{"compound": "F-covered amorphous Al2O3 (7.2 F atoms/nm²)", "system": "reaction AlI2* + F* → Al vacancy + AlFI2(g) at a top Al atom (originally bonded to 2 O and 2 F), 1.11 nm^2 surface supercell", "method": "ωB97M-V//r2SCAN+rVV10", "remark": "not checked against measurements; a state may be metastable; one patch of a glass that a learned potential made; the surface is metastable, as it has a lower form", "desorption energy of the etch product [eV]": 3.02}